A copper–tin defect pair (Cu_{i}–Sn_{Si}) in diamond cubic Si (Fd-3m) (spin magnetic moments of 0 and 1 μB in charge states +1 and 0, respectively) was studied in HISS (remark: depends on the cell's size; this method missed its lab check), where its E(0/+) - E_VBM equals 1.35 eV and its E_CBM - E(0/+) equals 0.07 eV.
Within HSE06 ΔSCF on r2SCAN+rVV10 geometries, a surface Ga atom (bonded to H and 3 N; 0.1 Å above the adsorbate-free surface's top heavy atom; one of 2 alike) beside reacted Si2H6 (split into H4Si2 (on N) and 2 × H (on Ga)) on bare GaN(10-10) (coverage 1.01 per nm²) (remark: its lab check passed, but had no case like this; other products may be lower) is found to have a Ga 2p3/2 binding energy shift relative to the substrate peak of 0.34 eV.
Hg on Al's site in α-Al2O3 (R-3c) (net spin 1 μB at charge 0 and 0 μB at charge -1) was studied in r2SCAN + one-dimensional multiphonon theory with HSE06 coupling (remark: the carrier changes its orbital on the way; from an extrapolated curve; other routes probably dominate; such values missed their lab check badly, and real capture can be far faster), where its direct multiphonon hole capture cross-section at room temperature, charge state -1 equals 1.3e-17 cm².
Within r2SCAN+rVV10, a substrate-free GeO2 film (tetragonal rutile, P42/mnm) with (110) orientation and 4 layers of cations (2×1 supercell, 1 × (O adsorbed as peroxide) per 36 Å² cell on each surface) (remark: not checked against measurements; the k-mesh can miss a band edge) is found to have a mean IE of the two faces of 8.23 eV, an electron affinity averaged over both surfaces of 6.13 eV and a theoretical E_gap (counting any surface states) of 2.1 eV.
The recoil ejection of HfF from the surface of surface of amorphous HfO2, initially bare, where 10.0 O per nm² are each replaced by 2 F (one trajectory at a recoil energy of 18.36 eV, collective outward-normal kick to HfF including bridging ligands, 3 Hf-O, 2 Hf-F and 1 F-Hf surface bonds, Hf 3.39 Å below the highest atom, 1.19 nm² cell, 0 K, departing species defined as the kicked atoms and any ligands hanging on them, excluding any that split off) was studied in r2SCAN molecular dynamics (remark: may be off, as the trajectory didn't conserve energy well; a learned potential made the glass), where its rise of the departing fragment at 129.86 fs equals 3.53 angstrom, its rise of the departing fragment at 157.31 fs equals 4.02 angstrom, its rise of the departing fragment at 187.69 fs equals 4.53 angstrom, its rise of the departing fragment at 219.02 fs equals 5.02 angstrom, its rise of the departing fragment at 255.69 fs equals 5.51 angstrom and its rise of the departing fragment at 296.16 fs equals 6.01 angstrom.
Within binary-encounter-Bethe (BEB) theory on G0W0 levels//ωB97X-D3(BJ), gaseous Co(CO)2 (name: dicarbonylcobalt) (remark: not checked against measurements) is found to have a total electron-impact ionization cross section at 50 eV of 9.42 Å², a total electron-impact ionization cross section at 70 eV of 10.5 Å², a total electron-impact ionization cross section at 100 eV of 10.9 Å², a total electron-impact ionization cross section at 200 eV of 9.72 Å², a total electron-impact ionization cross section at 500 eV of 6.44 Å² and a total electron-impact ionization cross section at 1000 eV of 4.13 Å².
Within r2SCAN with half a core hole, an O atom (neighbours Ga at 1.88 Å (which has 4 O), Ga at 1.91 Å (5 O), Ga at 2.07 Å (5 O)) in amorphous In-Ga-O with In:Ga = 1:5 (quenched structure 3, no defects, broadening of 1 eV, energy axis shifted so the ZnO peak matches experiment) (remark: such values missed their lab check; a learned potential made the glass) is found to have a X-ray absorption onset E_onset at the O K edge (0.25 Mb criterion) of 532.35 eV, an O K-edge XAS centroid (528–548 eV) of 538.95 eV, a position of the 1st of 3 absorption peaks at the O K edge of 534.9 eV, an energy position of oxygen K-edge XANES peak 2 of 3 of 539.9 eV and a photon energy at the 3rd of 3 O K-edge absorption maxima of 544.8 eV.
Zr dopant on the Zn sublattice at the (21-30)-plane 180° domain wall in wurtzite ZnO (IDB* inversion domain boundary, kinks every 2½ unit cells, wall step by motion of these kinks, defect charge +2, 1 defect per 89 Å² of wall) was studied in LDA on r2SCAN+rVV10 geometries (remark: not checked against measurements; uncorrected for its images' field, which can attract the wall), where its energy of attraction between the defect and the domain wall (negative if they repel) equals 0.282 eV and its abs(E_domain 1 − E_domain 2) of the defect equals 0.000 eV.
A gallium-on-antimony antisite defect (Ga_{Sb}) in zinc-blende GaSb (lowest-energy structure taken separately for each charge) was studied in HSE (remark: the spin is unsure; not checked against measurements), where its (0/-1) charge transition level above the VBM at +1.5% hydrostatic volume change equals 0.081 eV and its (0/-1) charge transition level above the VBM at +1% strain under uniaxial stress along [110], most favorable defect orientation equals 0.023 eV.
Within r²SCAN, an In atom (bonded to 5 O; 3.76 Å from the defect) at an O vacancy with one H 3.4 Å away (charge -1; as H on metal; the missing O was bonded to 1 Ga and 2 Zn; the metals nearest to the vacant site are Zn at 1.6 Å, Zn at 1.7 Å, Zn at 2.1 Å, Zn at 2.2 Å and Zn at 3.3 Å) in a-InGaZnO (In:Ga:Zn = 1:1:4) (remark: such values missed their lab check, which had only other elements; a learned potential made the glass; it may ionize in a larger cell; metals trap two of the electrons, and in HSE06 such forms are almost never as stable as charge +1; includes a lasting rearrangement of the glass; the sign means little, as η is near 1) is found to have a ¹¹⁵In C_Q of -116 MHz and an asymmetry parameter of the nuclear quadrupole interaction of 0.90.
Within HSE, oxygen vacancy near the a-Y2O3/a-SiO2 interface (4.3 Å from interface 1 in a-SiO2, coordinated by 2 Si) (remark: one site in one model; not converged with the cell's size; this method missed its lab check) is found to have a +2/0 trap level above the valence band edge of amorphous Y2O3 of 1.60 eV, an energy from the +2/0 transition level up to the amorphous Y2O3 CBM of 3.55 eV, a +2/0 trap level above the valence band edge of amorphous SiO2 of 3.03 eV and an energy from the +2/0 transition level up to the amorphous SiO2 CBM of 4.45 eV.
Within r2SCAN ΔSCF on r2SCAN+rVV10 geometries, a C atom (in C4H12NSi; bonded to 3 H and N; one of 2 alike) of reacted SiMe2(NMe2)2 (split into C4H12NSi (on Ta), C2H5N (on Ta) and H (on Ta)) on clean Ta(110) (coverage 0.81 × 10¹⁴ cm⁻²) (remark: not checked against measurements; other products may be lower) is found to have a work-function-corrected C 1s BE shift (adsorbate-free surface Φ added) relative to C bonded to 3 H and N in gas-phase Me2Si(NMe2)2 of -0.50 eV, an initial-state part of the C 1s shift (relative to C bonded to 3 H and N in gaseous SiMe2(NMe2)2, after adding the adsorbate-free surface's work function) of 1.79 eV and a final-state (screening) part of the C 1s shift (relative to C bonded to 3 H and N in gaseous SiMe2(NMe2)2, after adding the adsorbate-free surface's work function) of -2.29 eV.
Within r²SCAN, the (10-11) surface of Ti (P63/mmc) (15.6 Å slab, relaxed in the 1×1 cell, cut between atomic planes 1.86 Å apart, for the Ti atom 2.12 Å below the outermost atom) (remark: in r2SCAN the structure is unstable, or nearly so, even before it's strained; r2SCAN probably overstates the clean faces' magnetism) is found to have an atomic displacement along the outward surface normal from the bulk-truncated position of 0.01 angstrom, a lateral atomic relaxation from the bulk-truncated position of 0.02 angstrom, a nearest-neighbour Ti-Ti distance of 2.799 angstrom and a local magnetic moment of 0.12 μ_B.
interstitial-type O defect near the boundary of non-crystalline HfO2 on non-crystalline InGaZnO4 (5.9 Å inside amorphous InGaZnO4 from interface 2, coordinated by 1 In, 1 O and 1 Zn in the 0 charge state and by 1 Ga, 1 In and 1 Zn in the -2 state) was studied in HSE (remark: one site in one model; its depth differs with its charge), where its total spin magnetisation in charge state -2 equals 0.00 μ_B, its closest-neighbor bond length of the O atom, to Ga, charge state -2 equals 1.891 angstrom and its net atomic charge on the O atom from IAO population analysis, charge state -2 equals -0.96 e.
Within r2SCAN molecular dynamics, the recoil ejection of F from the surface of initially bare diamond(100), with symmetric dimers (2×1), then modified (added F: 15.8 per nm²) (one trajectory with 5.482 eV imparted along the outward normal to the topmost atom, F, held to the surface by 1 F-C bond, 1.01 nm² surface cell at 0 K) is found to have a perpendicular kinetic energy E⊥ of F at 7.74 fs of 3.53 eV, a perpendicular kinetic energy E⊥ of F at 18.48 fs of 1.37 eV, a perpendicular kinetic energy E⊥ of F at 36.38 fs of 0.53 eV, a perpendicular kinetic energy E⊥ of F at 59.78 fs of 0.33 eV and a perpendicular kinetic energy E⊥ of F at 88.37 fs of 0.25 eV.
A hydrogen–magnesium defect pair (H_{i}–Mg_{Ti}) in rutile TiO2 (P42/mnm) (charge 0, spin 1/2, about C1 symmetry, nucleus: O with 1 Mg at 2.09 Å and 2 Ti at 2.09 Å, with the most spin) was studied in HSE (remark: this charge is never the stable one), where its ¹⁷O A_iso equals -48.8 MHz, its ¹⁷O anisotropic HFCC A_aniso (A∥ = A_iso + 2A_aniso) equals -131 MHz, its CQ(¹⁷O) equals -14.9 MHz, its nuclear quadrupole coupling asymmetry η equals 0.22, its Voronoi atomic spin population ρ equals 0.894 electrons and its site-projected net spin of s character (PAW sphere) equals 0.013 electrons.
A manganese-on-phosphorus substitution (Mn_{P}) in MoP (P-6m2) was studied in PBEsol on r2SCAN geometries (remark: not checked against measurements), where its dissolution energy of Mn with elemental bulk Mn and P as reference states equals 3.50 eV.
gaseous TiI (name: titanium monoiodide) was studied in binary-encounter-Bethe (BEB) theory on G0W0 levels//ωB97X-D3(BJ) (remark: not checked against measurements), where its total electron ionization (EI) cross-section maximum equals 11.1 Å² and its electron energy at the peak of the ionisation cross section equals 54 eV.
interstitial hydrogen near the interface of a HfO2 layer on Ga-terminated GaAs(001) (0.7 Å into the amorphous HfO2 from interface 2, the lower cation-terminated (001) face of GaAs against HfO2, bonded to 1 O at charge +1, bonded to 1 O at charge -1) was studied in r²SCAN (remark: one site in one model; the H stays a proton, with its electrons on the stack's own atoms; the same calculation in HSE06 missed its lab check), where its defect effective U parameter centered on charge state 0 equals -0.52 eV.
A vacancy–oxygen defect pair (Vac_{Ga}–O_{P}) in zinc-blende GaP (F-43m) (charge -2, atom: Ga with 1 O at 1.99 Å and 3 P at 2.38 to 2.40 Å, 2.0 Å from the defect) was studied in r2SCAN ΔSCF (remark: such values missed their lab check, which had only other elements; one k-point can split like atoms by about 0.3 eV), where its initial-state component of the gallium 2p XPS chemical shift, referenced to the defect-free host equals -0.27 eV and its ΔEB(Ga 2p) due to final-state effects (vs. the pristine host) equals 0.22 eV.
interstitial Bi in amorphous TaB2 (inserted into the largest voids, then relaxed, average over sites) was studied in RPBE on r2SCAN geometries (remark: not checked against measurements; a learned potential made the glass), where its solution energy relative to bulk Bi equals 4.86 eV.
Within r²SCAN, BAs (F-43m) ([100] tensile test at a constant confining pressure of 4 GPa, other stresses relaxed, stress and strain measured from the hydrostatically compressed state) is found to have an interatomic distance of the most elongated B-As neighbor pair at 27.5% strain in tension of 2.236 angstrom, an interatomic distance of the most elongated B-As neighbor pair at 30% strain in tension of 2.255 angstrom, an interatomic distance of the most elongated B-As neighbor pair at 32.5% strain in tension of 2.272 angstrom, an interatomic distance of the most elongated B-As neighbor pair at 35% strain in tension of 2.290 angstrom and an interatomic distance of the most elongated B-As neighbor pair at 37.5% strain in tension of 2.302 angstrom.
Within r2SCAN-D4//ωB97X-D3(BJ), the reaction of SnCl2I2 with HI to form SnClI3 and HCl in the gas phase (remark: the same calculation in ωB97M-V missed its lab check on activation energies) is found to have a Δ‡H at 298 K (singlet PES, referenced to separated reactants) of 52.7 kJ/mol.
The band of the symmetric C-H stretch of CH3 bonded to Si (3 modes per cell) at the reacting site after the step N-H* + SiMe3(NMe2) → N-SiMe3* + HNMe2 on amorphous Si3N4 surface terminated with 4.3 NH2 and 4.3 NH groups per nm² (1.2 nm² per periodic cell) was studied in r2SCAN+rVV10 (remark: such values missed their lab check in r2SCAN+rVV10; one small patch, and a learned potential made the glass; the product may have lower forms), where its ν̃_harm of the band's lowest-wavenumber component equals 2995 cm^-1 and its highest harmonic frequency in the band equals 3008 cm^-1.
the conversion of adsorbed C6H6 to adsorbed CHCHCHCHCHCH on Ir(100) was studied in harmonic transition-state theory on r2SCAN+rVV10//rev-vdW-DF2 (remark: the same calculation in rev-vdW-DF2 missed its lab check on barriers), where its log10 of the forward rate constant in s⁻¹ at 200 °C equals -2.8, its log10 of the forward rate constant in s⁻¹ at 300 °C equals -0.1, its log10 of the forward rate constant in s⁻¹ at 400 °C equals 1.8, its log10(k_−1/s⁻¹), reverse step, T = 300 °C equals 1.4 and its reactive sticking coefficient at 300 °C (log10) equals 0.0.
A Ga atom (bonded to 4 O and 1 H; to 5 O without the defect; 1.79 Å from the defect) at an O vacancy holding two H (charge 0; as two H on metals; the missing O was bonded to 3 Ga and 1 Zn; nearest metals Ga at 1.7 Å, Ga at 2.0 Å, Ga at 2.4 Å, Zn at 2.7 Å and Ga at 3.5 Å) in a-InGaZnO (In:Ga:Zn = 1:4:1) was studied in r²SCAN (remark: not checked against measurements; a learned potential made the glass; with the core hole its sign may differ), where its initial-state Ga 1s binding energy relative to the average for gallium in the defect-free film equals 0.06 eV and its initial-state Ga 1s core-level binding energy shift relative to the same atom in the defect-free structure equals 0.47 eV.
Within RPBE ΔSCF on r2SCAN+rVV10 geometries, a C atom (bonded to 3 F, and to Si of the surface) of intact adsorbed CF3 on clean NiSi(010) (Pnma setting, b the shortest axis) (coverage 0.89 × 10¹⁴ cm⁻²) (remark: not checked against measurements; the thin slab distorts; the surface is metastable, as it has a lower form; at best metastable, as a reacted form is lower) is found to have an EB(C 1s) + Φ(adsorbate-free surface) − EB(C 1s of C bonded to 4 H in gas-phase CH4) of 3.70 eV.
Within RPBE//rev-vdW-DF2, the fragmentation of surface-bound Al(C2H5)3 into Al(C2H5)2 and C2H5 adsorbates on Al-terminated Al3Ti(110) after preadsorption of 17.9 × 10¹⁴ Ti atoms/cm² (slab cell with a surface area of 1.4 nm²) (remark: the program warned about an electronic state; an adsorbed state may be short-lived; it may split as it lands; no saddle, and the path may rise further) is found to have an Ea along the proposed path (from the adsorbed reactant) of 0.01 eV.
Within ωB97M-V/SMD//B3LYP-D4, the first intermediate in the aqueous cleavage of the Si-H bond of Si(SiH3)F2-H (a cluster model of silicon) by HF2⁻ with NH4⁺ (3 further explicit waters, etchant at 1 mol/L, its parts already together, associative path; at this point: adduct) is found to have a Si–H(leaving group) Wiberg bond index of 0.87, a partial charge on the central Si from IAO population analysis of 1.34 e and an IAO charge on the leaving H of -0.21 e.
An O atom (bonded to 4 Zn; 2.70 Å from the defect) at an O vacancy holding one H (charge -1; as H on metal; the missing O was bonded to 4 Zn; nearest metals Zn at 1.6 Å, Zn at 1.8 Å, Zn at 1.8 Å, Zn at 2.5 Å and Zn at 3.4 Å) in amorphous Ga-Zn-O with Ga:Zn = 1:5 was studied in HSE06 on r2SCAN geometries (remark: such values missed their lab check; a learned potential made the glass; metals trap two of the electrons, and in HSE06 such forms are almost never as stable as charge +1), where its ¹⁷O quadrupole coupling C_Q (eQV_zz/h) equals 1.81 MHz.
Within r2SCAN with a full core hole, an O atom (neighbours Ga at 1.81 Å (which has 4 O), In at 2.08 Å (6 O)) in a-InGaZnO (In:Ga:Zn = 2:1:1) (quenched structure 8, no defects, broadening of 1 eV, energy axis shifted so the ZnO peak matches experiment) (remark: not checked against measurements; a learned potential made the glass) is found to have an O K-edge absorption cross section at the 1st of 3 peaks of 1.02 Mb, an O K-edge XANES peak height (absolute cross section, 2nd of 3 peaks) of 0.86 Mb and a maximum cross-section of the 3rd of 3 peaks in the O K-edge absorption spectrum of 0.48 Mb.
Within r2SCAN with half a core hole, an O atom (of a hydroxyl; neighbours In at 2.24 Å (which has 6 O), In at 2.27 Å (6 O), In at 2.33 Å (6 O); H at 1.007 Å; 1.01 Å from the defect) at interstitial H (charge +1; as a hydroxyl; nearest metals Zn at 2.2 Å, In at 2.5 Å, In at 2.5 Å, Zn at 2.7 Å and In at 2.8 Å) in amorphous In-Zn oxide (In:Zn = 5:1) (remark: such values missed their lab check; a learned potential made the glass) is found to have a ΔE_onset (O K-edge XAS, relative to the same atom without the defect) of 2.08 eV and a change in oxygen K-edge X-ray absorption centroid energy from that of the same atom without the defect of 1.94 eV.